Simulation summary

| formula | space group | system | theory | remark | result |
|---|---|---|---|---|---|
| short-circuited RuAl(001)/wz-Al0.67Sc0.33N(0001)/RuAl(001) heterostructure with each electrode terminated by its Al plane | - | 8 cation planes thick, ordered alloy with zigzag chains of the rarer cation, CsCl-type RuAl strained to fit the film, abrupt single-domain model, planes counted from the interface that the polarization points away from | r2SCAN+rVV10 | not checked against measurements; the electrode is strained by up to 5.5% | out-of-plane polar displacement of cations relative to anions in cation layer 1 0.52 Å; out-of-plane polar displacement of cations relative to anions in cation layer 2 0.51 Å; out-of-plane polar displacement of cations relative to anions in cation layer 3 0.50 Å; out-of-plane polar displacement of cations relative to anions in cation layer 4 0.51 Å; out-of-plane polar displacement of cations relative to anions in cation layer 5 0.51 Å; out-of-plane polar displacement of cations relative to anions in cation layer 6 0.50 Å |
| diamond cubic Si | Fd-3m | interstitial Ta, in the growth that favours it most, with chemical potentials relative to the elements of -1.38 eV for Ta | r2SCAN with HSE06 band edges | a lower state may be missing; not checked against measurements | E_f(q = +2, EF = E_VBM) 3.42 eV; E_f(q = +1, EF = E_VBM) 3.77 eV; E_f(q = 0, EF = E_VBM) 4.34 eV; E_f(q = -1, EF = E_VBM) 5.35 eV; formation energy ΔEf with the Fermi level at the center of the bandgap 4.34 eV |
| hydroxylated (101) face of α-cristobalite SiO2 with 4.9 OH nm⁻² present as single silanols | - | band of the bend of OH bonded to Si (mixed with the bend of CH bonded to two C and Ru; 2 modes per cell) at the reacting site after the step O-H* + Ru(EtCp)(dmpd) → O-Ru(EtCp)* + Hdmpd (dmpd = 2,4-dimethylpentadienyl), simulation cell of 1.6 nm² | PBEsol | not checked against measurements; the product may have lower forms; rough, from few k-points | IIR per cell (in-plane, x + y) 21 km/mol |
| surface reaction HCl* + O* → OH* + Cl* on the Si-terminated NbSi2(10-12) surface | - | - | r2SCAN+rVV10//rev-vdW-DF2 | not checked against measurements; the surface itself rearranges | reaction energy for separately adsorbed reactants and products -1.23 eV |
| gaseous NiCp(OH)⁻ | - | doublet, anion of: (cyclopentadienyl)(hydroxo)nickel | ωB97X-D3(BJ) | - | length of the shortest bond between central Ni and ligand C 2.063 Å; longest center-to-ligand Ni–C distance 2.743 Å; Ni–O interatomic distance 1.849 Å; Cp(centroid)–Ni–O 159 ° |
| gas-phase dissociative ionization e⁻ + NsBu2 → CH3CH2CH(CH3)NC(CH3)CH2CH3 + H⁺ + 2 e⁻ | - | parent molecule: di-sec-butylaminyl radical | r2SCAN-D4//ωB97X-D3(BJ) | not checked against measurements | thermodynamic energy threshold E_thr at 0 K 14.97 eV |
| bare W(110) slab | - | Mo(CO)6 adsorbed on a full inhibitor layer of butylphosphonic acid (bound by BuPO3H2 → PC4H10O3* + ½ H2; 5.4 per nm²), less one molecule per cell,, supercell area of 1.48 nm² | optB88-vdW//r2SCAN+rVV10 | not checked against measurements; the reference layer relaxed to a lower form | adsorption energy for molecular (undissociated) adsorption, negative if favorable -0.71 eV |
| gaseous InMe3(OMe2) | - | - | PBE0-D3(BJ) | - | d_In-C (central atom-ligand bond) 2.172 Å; d_In-O (central atom-ligand bond) 2.446 Å; intrinsic atomic orbital charge on the central In 0.96 e; net atomic charge of the central indium atom by Bader partitioning 1.30 e |
| cyclo[CCHCHCHCH] adsorbed on Al/Sc-terminated Al3Sc(111) precovered with 10.3 N per nm² | - | A = 1.16 nm² | optB88-vdW//rev-vdW-DF2 | the same calculation in rev-vdW-DF2 missed its lab check on clean surfaces; the surface itself rearranges; may include a further rebuilding of the surface | formation energy with CH4(g) and H2(g) as reference states 3.96 eV; coverage-induced change in adsorption energy from the clean surface (positive if weaker) -0.89 eV |
| amorphous InGaZnO4 bearing 6.9 OH groups per square nanometer | - | C atom (bonded to H, N and C; one of 2 alike) of intact adsorbed pyridine, 0.86 nm⁻² coverage | HSE06 ΔSCF on r2SCAN+rVV10 geometries | not checked against measurements; one small patch, and a learned potential made the glass; the surface is metastable, as it has a lower form; a bond of the surface opens | core-level C 1s binding-energy shift (relative to C bonded to H, N and C in gaseous pyridine) -0.29 eV |
| hafnium zirconium oxide (HfZrO4) | Pc | migration of the Zn interstitial, an ordered alloy, path: the lowest for long-range travel along one line, charge 0 | PBEsol | not checked against measurements | migration barrier Em 1.69 eV |
| Gd-doped layered hexagonal Al0.67Sc0.33N (2.08% of cation sites, layers held flat) | - | zero external stress, random alloy modelled by one Al31Sc16GdN48 SQS | r2SCAN+rVV10 | - | mean Al charge state from Bader partitioning, positive for electron loss 2.51 e; mean Sc charge state from Bader partitioning, positive for electron loss 1.88 e; mean Gd charge state from Bader partitioning, positive for electron loss 1.82 e; mean N charge state from Bader partitioning, positive for electron loss -2.28 e |
| the reaction MoCpCl* → MoCl* + (Cp)* on Mo(110) | - | - | r2SCAN+rVV10//rev-vdW-DF2 | this method puts whole depositions too far uphill | reaction energy for separately adsorbed reactants and products 0.31 eV |
| polar orthorhombic (Pca21) Hf0.5Zr0.5O2 with La on 3.12% of the cation sites, Ga on 3.12% of the cation sites and compensating vacancies on 1.56% of the O sites | - | stress-free, one quasi-random Hf15Zr15LaGaO63 cell | HSE06 | not checked against measurements | Hill-averaged bulk modulus 197 GPa; shear modulus (Voigt–Reuss–Hill average) 105 GPa |
| pristine Cu(111) compared with an amorphous Si3N4 surface carrying 4.3 NH2 and 4.3 NH groups per nm² | - | initial uptake of tetrakis(dimethylamido)zirconium with no inhibitor, gas-phase precursor at a pressure of 10 Pa | transition-state theory on rev-vdW-DF2//r2SCAN+rVV10 (no better than guessing on published processes) | this method missed its lab check on sticking probabilities; first steps on ideal surfaces, not a film's selectivity; one patch of a glass that a learned potential made; the slab has a lower form; this approach missed its lab check on selectivity; uptake on Cu(111) may be too high | log10 of the relative uptake rate on Cu(111) versus Si3N4 at 150 °C 2.8; log10 of the relative uptake rate on Cu(111) versus Si3N4 at 250 °C 3.2; log10 of the relative uptake rate on Cu(111) versus Si3N4 at 350 °C 3.1 |
| layered hexagonal (held flat) Al0.75Sc0.25N with Ga on 16.7% of the cation sites | - | clamped to the wurtzite phase's (0001) plane at -3% biaxial strain, one quasi-random Al28Sc12Ga8N48 cell | r²SCAN | not checked against measurements | lattice parameter a 3.134 Å; lattice constant c 5.029 Å |
| clean TiSi2(001) with the C54 structure | - | HfCl4 adsorbed on a full inhibitor layer of pyridine (bound by pyridine → C5H4N* + H*; 3.8 per nm²), supercell area of 1.57 nm² | r2SCAN+rVV10 | the slab has a lower form | d(Hf_mol···C_inh), shortest 2.71 Å; Δz of the precursor's Hf from the undisturbed layer's top heavy atom, positive above it 0.9 Å; Bader net charge of the adsorbate -0.13 e |
| alpha-Al2O3 | - | Cr_Al defect, net spin moment: 1 μB for charge +2, 2 μB for charge +1 | r²SCAN | - | configuration coordinate displacement ΔQ for the +2/+1 transition 1.08 amu^½ Å; peak atomic displacement for the +2/+1 charge-state pair 0.13 Å |
| bare Si(001)-2×1 surface | - | reaction P (adatom) + Si (top layer) → P (top layer) + Si (adatom) (an adatom's exchange into the top layer), surface supercell of 2.36 nm² | r2SCAN+rVV10 | not checked against measurements; a bare dimer is flat rather than buckled in some state; a lower path may exist; a structure isn't fully relaxed; its electronic state is in doubt; the path was followed in a higher electronic state | activation energy 1.60 eV; Ea,rev 1.16 eV |
| gaseous GaCl3(thf) | - | name: trichloro(tetrahydrofuran)gallium | ωB97M-V//ωB97X-D3(BJ) | not checked against measurements | vertical ionization energy 10.94 eV; adiabatic ionization energy 10.00 eV; EA_ad (anion is a loosely bound fragment complex) 1.04 eV; negative-ion vertical detachment energy (ion made up of loosely held fragments) 3.49 eV |
| isolated neutral Mn–In atom pair | - | lowest state found, referenced to the free atoms | scalar-relativistic PBE0 | not checked against measurements | pair potential V(r) at r = 1.3 Å 45.47 eV; pair potential V(r) at r = 1.4 Å 30.41 eV; pair potential V(r) at r = 1.5 Å 19.98 eV; pair potential V(r) at r = 1.6 Å 13.13 eV; pair potential V(r) at r = 1.8 Å 5.574 eV; pair potential V(r) at r = 2 Å 2.242 eV |
| C | Fd-3m | Br_C defect, BTE-RTA, T = 300 K, q = +1, n_def = 1e20 cm⁻³, carrier-phonon scattering not included | r2SCAN + T-matrix and Boltzmann transport | this method missed its lab check on dopants that give free carriers | frequency below which phonons contribute 50% of κL 5.4 THz; phonon mean-free-path threshold below which 50% of heat conduction occurs 380 nm |
| reaction Ti(CH3C(CH2)CH3)CpCl2* → TiCpCl2* + CH3C(CH2)CH3* on Al-terminated γ-TiAl(110) | - | - | r2SCAN+rVV10//rev-vdW-DF2 | this method puts whole depositions too far uphill; the energy of spin polarization is rev-vdW-DF2's; the slab's lower magnetic state isn't used | reaction energy for separately adsorbed reactants and products -1.00 eV |
| gas-phase dissociative ionization e⁻ + MoO2Cl(OMe) → MoO2(OMe)⁺ + Cl + 2 e⁻ | - | - | B2GP-PLYP-D3(BJ)//ωB97X-D3(BJ) | not checked against measurements | thermodynamic energy threshold E_thr at 0 K 12.74 eV |
| cuprite (Cu2O) | - | Cr_Cu defect | r2SCAN with HSE06 band edges | spin-orbit coupling matters here, and is left out; less sure for a partly filled d or f shell; this method missed its lab check | transition level ε(+/0) measured from the VBM 1.01 eV; transition level ε(+/0) measured down from the CBM 1.02 eV |
| β-Si3N4(0001) surface with 6.0 NH2 and 6.0 NH groups per nm² | - | etch step (*N)2(*NH)SiF + HF(g) + H2O(g) → (*N)(*NH)SiF2 + *NH + H2O(g) (HF breaking the Si-N back bond (to *N), with H2O as the proton's relay), cell area 1.50 nm² | r2SCAN+rVV10 | the saddle covers only a later part of the step | r(Si-F) at the TS, bond formed 1.70 Å; r(O-H) at the TS, bond formed 0.96 Å; r(N-H) at the TS, bond formed 1.04 Å; r(F-H) at the TS, bond broken 3.08 Å; r(O-H) at the TS, bond broken 1.92 Å; r(Si-N) at the TS, bond broken 1.95 Å |
| gaseous MoF2Cl2⁻ | - | quartet, anion of: dichlorodifluoromolybdenum | ωB97X-D3(BJ) | - | net atomic charge of molybdenum in the Hirshfeld scheme 0.53 e; net charge on each F atom from Hirshfeld population analysis -0.33 e; net charge on each Cl atom from Hirshfeld population analysis -0.43 e; Mo Hirshfeld spin population 2.55; Hirshfeld atomic spin population of each F 0.09; Hirshfeld atomic spin population of each Cl 0.13 |
| (CH3)3CNH2 on β-Mo2N(001) with both Mo and N atoms in the terminating layer | - | - | rev-vdW-DF2 | this method missed its lab check | chemisorption or physisorption energy (negative if bound) -1.59 eV; formation energy relative to CH4(g), NH3(g) and H2(g) 1.01 eV |
| (31-40) 180° domain wall in wurtzite AlP | - | an IDB* broken by a kink at every 3.5 cells, which steps forward by shifting these kinks along, with both directions across the polar axis strained by +3% | HSE06 on r2SCAN+rVV10 geometries | not checked against measurements | domain wall energy 179.2 mJ/m²; domain-wall sideways-motion barrier per unit area (entire wall advancing one step) 104.3 mJ/m² |
| fcc Cu | - | V_Cu-mediated Mn_Cu diffusion, path: the lowest for long-range travel | PBEsol | a rival form or path lies close; this method missed its lab check | Em(ΔV/V0 = -1.5%, hydrostatic strain) 0.777 eV; Em(ΔV/V0 = +1.5%, hydrostatic strain) 0.727 eV; Em at -2% biaxial (111) in-plane strain, most favourable orientation 0.790 eV; Em at +2% biaxial (111) in-plane strain, most favourable orientation 0.721 eV; migration energy at -1% strain under uniaxial stress along [100], most favorable orientation 0.723 eV; migration energy at +1% strain under uniaxial stress along [100], most favorable orientation 0.698 eV |
| GaN (wurtzite), Zn content 16.7% and Ti content 16.7% of cation sites | - | single-domain (0001) epitaxial film, +2% biaxial strain, alloy modeled by one Ga32Zn8Ti8N48 SQS | LDA | not checked against measurements | elastic constant C11 292 GPa; elastic constant C12 119 GPa; elastic constant C13 109 GPa; elastic constant C33 279 GPa; elastic constant C44 82 GPa |
| dissociation of [Cr(NH3)3(H2O)3]³⁺ into [Cr(NH3)3(OH)(H2O)2]²⁺ and H⁺ in water | - | - | ωB97M-V/SMD//B3LYP-D4 with 12 explicit outer waters | this method missed its lab check; the method's mean absolute error on like measurements is 1.6 log units | pKa value at 25 °C 1.8; standard Gibbs free energy of reaction at 25 °C 10.3 kJ/mol |